First-principles data

With PBEsol, we obtain for a F dopant on a H site (FH) in tetragonal HMo [P4_2/mmc, No. 131] (25% F substitution) a lattice constant a of 2.982 Å, a lattice constant c of 4.655 Å, a mean distance from the doped site to its 4 nearest neighbours of 2.138 Å and a change in volume per atom of 11.94 %.